formula, symmetry, system, functional, closest separation of the Pb atom pair [Å]
Ta4Ir4Al7Pb, Fmm2, short dopant–dopant distance, r2SCAN, 3.106
Ru8PbB9, Cc, mid pair, r2SCAN, 4.146
Ti11PbAl4O2, Pm, two solute atoms far from each other, r2SCAN, 5.049